Computed values

Zn2CdHg3S3Te3 (#8) was studied in r2SCANh (remark: doubtful: it includes the strain energy of another functional's geometry), where its excess enthalpy over a mechanical mixture of R3m CdHgSTe and R3m ZnHgSTe equals 1.206 meV atom⁻¹.